{"compound": "CsLiMgO2", "space_group": "C2/m", "method": "r2SCAN", "formation energy per atom [eV atom⁻¹]": -2.1}
{"compound": "YRhC2", "space_group": "Amm2", "method": "HSE06", "remark": "doubtful: it includes the strain energy of another functional's geometry", "formation energy per atom [eV atom⁻¹]": -0.5}
{"compound": "orthorhombic ZrNbN2", "space_group": "Pmma, no. 51", "method": "HSE06", "remark": "doubtful: it includes the strain energy of another functional's geometry", "formation energy per atom [eV atom⁻¹]": -1.5}
{"compound": "tetragonal TiSi4C5", "space_group": "I-4, no. 82", "method": "LDA", "remark": "doubtful: it includes the strain energy of another functional's geometry", "formation energy per atom [eV atom⁻¹]": -0.1}
{"compound": "tetragonal Li2RaSiS4", "space_group": "I-42m, no. 121", "method": "r²SCAN+D4", "formation energy per atom [eV atom⁻¹]": -1.6}
{"compound": "orthorhombic BeZnS2", "space_group": "Pmc2_1, no. 26", "method": "optB88-vdW", "formation energy per atom [eV atom⁻¹]": -1.1}
{"compound": "monoclinic Y2ScNa3O6", "space_group": "C2/m, no. 12", "method": "PBEsol", "formation energy per atom [eV atom⁻¹]": -2.9}
{"compound": "tetragonal Zr2MoAg", "space_group": "P4/mmm, no. 123", "method": "MACE-MPA-0 (machine-learned potential)", "formation energy per atom [eV atom⁻¹]": -0.1}